Simulation summary

PBE gives CoCuAl (110) [No. 216] (5.8 Å film) (remark: doubtful) a magnetization M of 0.25 Bohr magnetons per atom.
PBE predicts that marcasite FeTe2 (010) [No. 58] (15.4 Å film) has a magnetization M of 0.22 Bohr magnetons per atom.
revPBE gives MnCoPdNi [Pmm2] a magnetization M of 1.56 Bohr magnetons per atom.
WC gives the (110) surface of Fe3Si [Fm-3m] (3.9 Å film) a magnetization M of 1.69 Bohr magnetons per atom.